SevenNet-0 (machine-learned potential) gives HfIr6V in Fm-3m, No. 225 an arithmetic mean of the Voigt and Reuss shear moduli of 73.97 GPa, a modulus of elasticity (Hill average) of 204.7 GPa, an elastic modulus C11 of 363.0 GPa, an elastic modulus C12 of 258.1 GPa, an elastic modulus C44 of 93.09 GPa and a Poisson's ratio (Voigt–Reuss–Hill average) of 0.384.
vdW-DF gives O8Sb2SnSr in C2/m, No. 12 (remark: doubtful) a mh* (harmonic average over directions) of 2.463 mₑ.
PBEsol+DMFT gives Cu3LuNi4O12 in Im-3, No. 204 a largest persistent d-electron local moment in the paramagnet of 0.403 μ_B, a maximum instantaneous local moment of a d shell of 1.314 μ_B and a quasiparticle mass enhancement 1/Z of 1.829.
DFT (PBEsol) gives BiO4Y in I41/amd, No. 141 (lattice parameters set to YVO4 values) a calculated electronic band gap of 1.10 eV.
mBEEF gives Mn2CoPt2Pd3 in Amm2 an average DOS within approximately ±0.2 eV of the Fermi level of 0.567 states/eV per atom, a spin polarization near EF of -17.87 % and a largest atomic spin magnetic moment of 4.124 μ_B.
DFT-LDA predicts that GeMg2O4 in C2/m, No. 12 (lattice parameters set to Mg2SnO4 values) (remark: doubtful: a control may not isolate what it is meant to, or may not be quite as described) has a mh* (harmonic average over directions) of 2.598 mₑ.
HSE06 hybrid DFT predicts that BaCs2Te4Zn2 in C2/m, No. 12 has a calculated minimum direct band gap of 2.156 eV.
HSE06 hybrid DFT predicts that Al3NiTi2 in R-3m, No. 166 has an elastic modulus C33 of 293.8 GPa, an elastic modulus C44 of 98.49 GPa, a Poisson's ratio (Voigt–Reuss–Hill average) of 0.203, a longitudinal wave speed cL in a polycrystal of 7.880 km s⁻¹, a polycrystalline transverse sound velocity of 4.810 km s⁻¹ and an elastic-constant Debye temperature TD of 646.1 K.
HSE06 hybrid DFT predicts that AlInSeTe3Zn in P1, No. 1 has a calculated minimum direct band gap of 1.982 eV.
r2SCAN meta-GGA predicts that O4Sn2Ti in P42/mbc, No. 135 (under biaxial strain of +3% in the (001) plane) has a mh* (harmonic average over directions) of 0.980 mₑ, an E_strain of 11.51 meV per atom and an average in-plane stress (σxx + σyy)/2 (tensile > 0) of 4.044 GPa.
DFT (PBEsol) predicts that TaV3B4 in Cm (Imm2 order) has a mean atomic volume of 9.5 Å³ per atom.
SG4 gives Nb6Ni3Pt in Amm2 (at 8 GPa) an average DOS within approximately ±0.2 eV of the Fermi level of 0.690 states/eV per atom.
DD-RSH-CAM gives AsIn3Se4Zn in P1, No. 1 (ordering with P1 symmetry, 39% of pairs unlike) a calculated electronic band gap of 1.64 eV.
DFT (PBEsol) predicts that FeGe2 in P42/mnm, No. 136 has a bulk modulus B0 of 131 GPa.
PET-OMat-S (machine-learned potential) predicts that Mn5Al2C3 in R-3m has a ΔHf of -0.18 eV atom⁻¹.
DFT-LDA predicts that Co3Cu2Ho in P6/mmm, No. 191 has an average DOS within approximately ±0.2 eV of the Fermi level of 2.486 states/eV per atom, a spin polarization near EF of -85.69 % and a largest atomic spin magnetic moment of 3.643 μ_B.